Simulation summary

## BaPb2 [P63/mmc]
r²SCAN results
atomic volume: 38.9 Å³/atom

## Bi6Ir7PtS7Sb3 [R3], gap: G0W0, wavelength: 248, period: 100, width: 30, height: 150
r2SCAN+rVV10 with the gap of G0W0 from r2SCAN, with independent particles results
film refractive index at 248 nm: 2.74
248 nm k value of the film: 2.67